First-principles data

When the reaction Ru(chd)(CO)2* + H2 → Ru(chd)(CO)2(H2) (which leaves the surface) on amorphous HfO2 with an OH density of 6.7 nm⁻², functionalized through Ru(chd)(CO)3 → Ru(chd)(CO)2* + CO, chd = cyclohexadiene (slab cell with a surface area of 1.19 nm²) is calculated with r²SCAN+rVV10 (remark: one patch of a glass that a learned potential made), the Bader charge of the reacting O atom at the transition state is -1.34 e and the Bader charge of the reacting Ru atom at the transition state is 0.76 e.
We ran transition-state theory on optB88-vdW//r²SCAN+rVV10 on the reaction Ru(CO)3(dmbd·H)* + H2 → Ru(CO)2(dmbd·H)(H2)* + CO on TiN(111), with a full layer of O in the places of the next N, and H on one O in three, carrying the product of O-H* + Ru(dmbd)(CO)3 → O-Ru(CO)3(dmbd·H)* (0.93 nm² slab cell, gas phase at 10 Pa) (remark: not checked against measurements) and found that its log10 of the reaction probability per collision (250 °C) is -7.1.